First-principles data

BaSrPd₂P₂ (P3̄m1, trigonal), Se_P defect, 1 out of 8
functional: MS2
near-Fermi-level density of states (DOS, window half-width ≈ 0.4 eV): 0.438 states/eV per atom

GeSi₆C₆Sn (Cm, monoclinic)
functional: MS-B86bl
near-Fermi-level density of states (DOS, window half-width ≈ 0.4 eV): 0.075 states/eV per atom

NbVInC (P-3m1)
functional: TM
near-Fermi-level density of states (DOS, window half-width ≈ 0.4 eV): 0.576 states/eV per atom

Hf₂PtAl₂ (P4/mbm, tetragonal), Vac_Al× defect, calculated in a cell of 40 atoms
functional: MVS
near-Fermi-level density of states (DOS, window half-width ≈ 0.4 eV): 0.411 states/eV per atom

Sc2ZrGaN (P4/mmm), neutral Sc vacancy, 30-atom cell
functional: mBEEF
near-Fermi-level density of states (DOS, window half-width ≈ 0.4 eV): 0.478 states/eV per atom

LaIr₂B₂N (I4/mmm, tetragonal)
functional: BEEF-vdW
near-Fermi-level density of states (DOS, window half-width ≈ 0.4 eV): 0.193 states/eV per atom

NpB12 (Fm-3m)
functional: DFT-HSE06
near-Fermi-level density of states (DOS, window half-width ≈ 0.4 eV): 0.095 states/eV per atom
spin polarization around the Fermi energy: -11.06 %
highest spin moment of any atom: 2.937 μ_B

HfSc₂Ru₄In (C2/m, monoclinic)
functional: DFT-r2SCAN
near-Fermi-level density of states (DOS, window half-width ≈ 0.4 eV): 0.701 states/eV per atom
mixing energy relative to Hf₃Ru₄In and Sc₃Ru₄In in the R3̄m structure: -22.32 meV/atom